Simulation summary

r²SCAN+rVV10 run on Bi(0001) on ZnF2(110) (rutile structure) finished: interfacial spacing d = 2.32 Å
r²SCAN+rVV10 run on Pt3Sn (111) in contact with polar orthorhombic hafnia-type HfO2 (210) finished: interfacial spacing d = 2.07 Å
r²SCAN+rVV10 run on Sb (0001) in contact with BaO (001) finished: interfacial spacing d = 2.44 Å
r²SCAN+rVV10 run on Re(0001) on BaWO4(001) (scheelite structure) finished: interfacial spacing d = 1.81 Å
r²SCAN+rVV10 run on Ti(0001) on ZnO(10−10) (wurtzite structure) finished: interfacial spacing d = 1.10 Å
r²SCAN+rVV10 run on Pb (111) in contact with ZnF2 (110) finished: interfacial spacing d = 2.32 Å
r²SCAN+rVV10 run on Ir(001) on BaWO4(101) (scheelite structure) finished: interfacial spacing d = 2.17 Å
r²SCAN+rVV10 run on Ru (0001) in contact with baddeleyite-type ZrO2 (−111) finished: interfacial spacing d = 1.85 Å
r²SCAN+rVV10 run on Sn(100) on Ga2O3(01−12) (corundum structure) finished: interfacial spacing d = 2.24 Å
r²SCAN+rVV10 run on Ag (001) in contact with TiO2-terminated SrTiO3 (001) finished: interfacial spacing d = 2.43 Å
r²SCAN+rVV10 run on Sn (100) in contact with SrO (110) finished: interfacial spacing d = 2.51 Å
r²SCAN+rVV10 run on Os (0001) in contact with polar orthorhombic hafnia-type ZrO2 (210) finished: interfacial spacing d = 1.81 Å
r²SCAN+rVV10 run on Ag (111) in contact with CeO2 (110) finished: interfacial spacing d = 2.46 Å
r²SCAN+rVV10 run on Ir (111) in contact with baddeleyite-type ZrO2 (111) finished: interfacial spacing d = 1.87 Å
r²SCAN+rVV10 run on Pb (001) in contact with Mg2SiO4 (100) finished: interfacial spacing d = 2.51 Å
r²SCAN+rVV10 run on Ta (110) in contact with Al-terminated AlB2 (0001) finished: interfacial spacing d = 2.12 Å